Within r²SCAN+rVV10//rev-vdW-DF2, AlI$_{3}$ on Al-terminated θ-CuAl$_{2}$(001) at an hfac precoverage of 2.2 per nm² (1.83 nm² cell, hfac: hexafluoroacetylacetonate) (remark: the same calculation in rev-vdW-DF2 missed its lab check on clean surfaces; the surface itself rearranges; the layer rearranges into a higher form than its reference, and a lower one may exist; an adsorbed state may be short-lived; the layer has a lower arrangement that the search missed; the search may have missed a lower arrangement of the layer; the clean surface's cell may differ in width; it binds differently on the clean surface) is found to have a change in adsorption energy from the clean surface (positive if weaker) of 1.09 eV.
Sc adatom on a free-standing 1T-PtS$_{2}$ monolayer with a nearest-neighbour S divacancy across the layer, one vacancy in the top and one in the bottom face (adsorption geometry, 46-atom sheet under periodic boundary conditions) was studied in HSE06+rVV10 on r²SCAN+rVV10 geometries, where its highest filled level relative to the vacuum (on the atom's side) equals -5.67 eV and its lowest empty level relative to the vacuum (on the atom's side) equals -4.79 eV.
One impact of a neutral 50 eV Ar atom on bare a-Al$_{2}$O$_{3}$ (normal incidence, aimed 0.1 Å from the highest Al atom, along a line passing 0.10 Å from Al 0.5 Å below the top and 1.69 Å from O at the top, slab at 0 K, depths measured down from the host's highest atom, negative above it) was studied in r²SCAN molecular dynamics (remark: one trajectory, not a mean; a learned potential made the glass), where its distance from the projectile to its nearest atom (at 39.1 fs) equals 2.50 Å, its distance from the projectile to its nearest atom (at 65.2 fs) equals 3.03 Å, its distance from the projectile to its nearest atom (at 89.1 fs) equals 3.00 Å, its distance from the projectile to its nearest atom (at 113.2 fs) equals 3.27 Å and its distance from the projectile to its nearest atom (at 136.3 fs) equals 3.58 Å.
the gas-phase dissociative ionization e⁻ + Ta(NEt)Br3 → TaBr3 + NEt⁺ (rearranged) + 2 e⁻ was studied in CCSD(T)//ωB97X-D3(BJ) (remark: not checked against measurements; a ground state's spin is unsure), where its thermochemical threshold energy at 0 K equals 13.43 eV.
Within LAK with a full core hole on r²SCAN geometries, an O atom (neighbours Ga at 1.78 Å (which has 4 O), Zn at 1.89 Å (4 O), Zn at 1.96 Å (6 O); 3.32 Å from the defect) at an O vacancy (charge +2; the missing O was bonded to 1 Ga and 2 Zn; nearest metals Ga at 2.0 Å, Ga at 3.0 Å, Zn at 3.0 Å, Zn at 3.0 Å and Ga at 3.1 Å) in a-InGaZnO$_{4}$ (cooling rate 270 K/ps) (1 eV line broadening, absolute energy scale set by the measured peak of ZnO) (remark: such values missed their lab check; a learned potential made the glass; includes a lasting rearrangement of the glass) is found to have an onset of the O K-edge absorption (where the cross-section reaches 0.25 Mb) of 531.83 eV, a centroid of the O K-edge absorption (over 528 to 548 eV) of 538.51 eV, a peak energy of the O K-edge absorption (1st of 3 peaks) of 533.5 eV, a peak energy of the O K-edge absorption (2nd of 3 peaks) of 536.4 eV and a peak energy of the O K-edge absorption (3rd of 3 peaks) of 545.9 eV.
A substitutional Be dopant ($\mathrm{Be_{C}}$) in cubic diamond (C) (charge +1, spin 3/2, about Td symmetry, nucleus: C with 4 C at 1.51 to 1.55 Å, 2.53 Å from the atom with the most spin, mean of 12 alike) was studied in hybrid DFT (HSE06), where its principal ¹³C hyperfine value (smallest in size) equals 0.56 MHz, its principal ¹³C hyperfine value (middle in size) equals -2.92 MHz, its principal ¹³C hyperfine value (largest in size) equals -3.76 MHz and its core-polarization part of the isotropic ¹³C hyperfine coupling equals -1.30 MHz.
H interstitial in amorphous In-Mg-O (In:Mg = 5:1) (structure 6, 145 atoms per cell) was studied in hybrid DFT (HSE06) (remark: a learned potential made the glass; not checked against measurements; the RPA puts such levels lower in energy; the trap may ionise in a larger cell), where its transition level below conduction band (+1/-1, between each charge's most stable site) equals -1.04 eV.
Lu on Hf's site next to Zr on Hf's site in monoclinic HfO2 (P21/c) (charge +1, spin 1, about C1 symmetry, nucleus: O with 1 Zr at 2.07 Å, 1 Hf at 2.10 Å, 1 O at 2.34 Å and 1 Lu at 2.43 Å, 2.95 Å from the atom with the most spin) was studied in hybrid DFT (HSE06), where its isotropic ¹⁷O hyperfine coupling a equals -26.4 MHz, its axial ¹⁷O hyperfine coupling b (A∥ = a + 2b) equals -38.1 MHz, its quadrupole coupling eQVzz/h of ¹⁷O equals -8.82 MHz, its field-gradient asymmetry η equals 0.33, its net spin on the atom (in its Voronoi cell) equals 0.486 electrons and its net s spin on the atom (in its PAW sphere) equals 0.010 electrons.
Ar diffusing interstitially in AlMo$_{3}$ (Pm-3n, no. 223) (exposed to argon at 1 bar, assuming the solute remains dilute and no compound precipitates) was studied in r²SCAN+rVV10 + harmonic transition-state theory on rescaled r²SCAN geometries and vibrations (remark: not checked against measurements), where its log10 of the permeability in atoms/(m s) (100 °C) equals -160.6, its log10 of the permeability in atoms/(m s) (400 °C) equals -82.4 and its log10 of the permeability in atoms/(m s) (800 °C) equals -46.1.
An ordered alloy with Sc on 1 of 16 Mo sites in Mo (Im-3m) (neutral Mo15Sc cell of symmetry Pm-3m, in tension along [100], other stresses relaxed) was studied in DFT (r2SCAN), where its strain energy (at 1% tensile strain) equals 1.8 meV/atom, its strain energy (at 2.5% tensile strain) equals 11.0 meV/atom, its strain energy (at 5% tensile strain) equals 41.5 meV/atom, its strain energy (at 7.5% tensile strain) equals 87.0 meV/atom, its strain energy (at 10% tensile strain) equals 143.9 meV/atom and its strain energy (at 12.5% tensile strain) equals 208.5 meV/atom.
Within rev-vdW-DF2, S in place of one Si atom 5.1 Å below the Si-terminated C49-TiSi2(021) surface (axes a < c < b) (remark: this method missed its lab check on pure metals; the real surface would probably be partly covered by its own adatoms) is found to have a substitution energy (S taken from gaseous H2S minus H2, Si returned to solid Si) of 0.30 eV.
Within B3LYP-D4/C-PCM with no outer waters, aqueous [Mn(CH2N5)(OH)(H2O)4] (distorted octahedral, sextet, ligand bound by 1 ring N; ligand, in any protonation state: 5-aminotetrazolate) is found to have a highest harmonic wavenumber of 3834 cm-1.
The etch step *NH2 + *NH → *N + NH3(g) (NH3 forming from NH2 and a neighbouring NH; once the site has reacted with 3 HBr) on bare GaN(10-10) (0.99 nm² cell) was studied in HSE06-D3(BJ)//r²SCAN+rVV10 (remark: the initial surface may have a lower form), where its computed gap of the thin slab with its surface states (before the step) equals 2.98 eV, its highest occupied level of the slab (before the step, relative to vacuum) equals -7.39 eV and its lowest unoccupied level of the slab (before the step, relative to vacuum) equals -4.41 eV.
Within DFT (PBEsol), a free-standing 3.96 nm thick (0001) film of Co (P6$_{3}$/mmc, no. 194) (20-monolayer film, J ∥ [1-100], 300 K) (remark: not checked against measurements) is found to have a ballistic conductance per width (Fermi level shifted by -0.2 eV) of 53.6 G₀/nm, a ballistic conductance per width (Fermi level shifted by -0.1 eV) of 54.6 G₀/nm, a ballistic conductance per width (Fermi level shifted by +0.1 eV) of 57.5 G₀/nm and a ballistic conductance per width (Fermi level shifted by +0.2 eV) of 59.7 G₀/nm.
the dissociative (e,2e) ionization of gas-phase Co(CF$_{3}$)(CO)$_{4}$ to CF$_{3}$⁺ and neutral Co(CO)$_{4}$ was studied in PBE0-D3(BJ)//ωB97X-D3(BJ) (remark: not checked against measurements; the double hybrid and the other functionals disagree), where its thermochemical threshold energy at 0 K equals 10.98 eV.
An O atom (neighbours Ga at 1.82 Å (which has 4 O), Ga at 1.93 Å (5 O), In at 2.09 Å (6 O); 2.7 Å from the defect) at an O vacancy holding one H (charge -1; as H on metal; the missing O was bonded to 1 In and 2 Ga; nearest metals Ga at 1.7 Å, Ga at 1.9 Å, In at 1.9 Å, In at 3.2 Å and In at 3.3 Å) in In-Ga-O in the amorphous phase (In:Ga at. ratio 2:1) was studied in DFT (r2SCAN) (remark: not checked against measurements; a learned potential made the glass; it may ionize in a larger cell; metals trap two of the electrons, and in HSE06 such forms are almost never as stable as charge +1; without the cell's charged background, about 0.2 eV higher per unit of positive charge; with the core hole its sign may differ), where its initial-state O 1s binding-energy shift (relative to its element's mean in the defect-free film) equals -0.23 eV and its initial-state O 1s binding-energy shift (relative to the same atom without the defect) equals -0.50 eV.
Hf$_{0.5}$Zr$_{0.5}$O$_{2}$ with the monoclinic P21/c structure, Sc acceptors on 12.5% of the cation sublattice, O-site vacancies (3.12%) providing charge compensation (coherent with the (001) plane of the polar phase at +2% biaxial strain, in its own most stable orientation, one SQS supercell (Hf$_{14}$Zr$_{14}$Sc$_{4}$O$_{62}$)) was studied in DFT (PBEsol) (remark: not checked against measurements), where its energy relative to the polar Pca21 film equals -79.9 meV per formula unit.
rock salt Zn0.67Mg0.33O with Sc on 8.33% of the cation sites and compensating vacancies on 4.17% of the cation sites (stress-free, one quasi-random Zn26Mg16Sc4O48 cell) was studied in HSE06 on r²SCAN+rVV10 geometries (remark: this method missed its lab check), where its computed band gap (counting any defect levels) equals 3.8 eV.
the N$_{2}$H$_{4}$* → NH$_{2}$NH* + H* step on iridium(111) carrying 2.5 preadsorbed N,N'-dimethylacetamidinate (Me-amd) ligands per nm² (1.61 nm² cell, Me-amd: N,N'-dimethylacetamidinate) was studied in harmonic transition-state theory on rev-vdW-DF2 (remark: this method missed its lab check on clean surfaces' barriers; any barrier to entering the layer is left out), where its log10 of the reaction probability per collision from the gas (300 °C, if the layer doesn't block it) equals 0.0.
Within optB86b-vdW on r²SCAN geometries, the neutral Ni vacancy ($\mathrm{V_{Ni}}$) in Ni$_{3}$Si (Pm-3m, no. 221) (remark: not checked against measurements) is found to have a formation energy (against bulk Ni) of 1.56 eV.
Within DFT (r2SCAN), wurtzite CdSe, space group P6₃mc (No. 186), doped with In at 1.39% of the Cd sites (2.4×10^20 cm^-3) (ordered doping with neutral centers, lattice parameters constrained to undoped r2SCAN+rVV10 values, excluding spin-orbit coupling) (remark: not checked against measurements) is found to have a Fermi level above the conduction band edge (undoped host with as many electrons in jellium) of 0.815 eV.
Within HSE06 + transition-state theory with r²SCAN prefactors, H interstitial in amorphous Ga-Zn-O (Ga:Zn = 5:1) (structure 6, 174 atoms per cell) (remark: a learned potential made the glass; the activation energy is too high, to judge by measurements) is found to have a log10 of the diffusivity's Arrhenius prefactor in cm²/s (charge +1, 100 to 400 °C) of -0.7.
Within ωB97M(2) with measured sublimation enthalpies and rev-vdW-DF2's formation energy of the solid, the reaction 2 Al(CH3CH(CH2)CH3)3(g) + 1/2 [RhCl(PF3)2]2(g) → RhAl(s) + Al(CH3CH(CH2)CH3)2Cl(g) + 4 CH3C(CH2)CH3(g) + 2 PF3(g) + 2 H2(g) (remark: the same calculation in ωB97M-V missed its lab check) is found to have a reaction enthalpy at 298 K of 0.56 eV.
Within RPBE//r²SCAN+rVV10, the reaction AsH2C(CH3)3(g) → AsHC(CH3)3* + H* (dissociative adsorption) at two atoms of one trimer (bare As and bare As) on (111)B-oriented GaAs with a clean 2×2 surface (1.66 nm² simulation cell) (remark: not checked against measurements) is found to have an adsorption energy before reaction (negative if bound) of 0.28 eV and a reaction energy (from the separated reactants to the product) of 0.45 eV.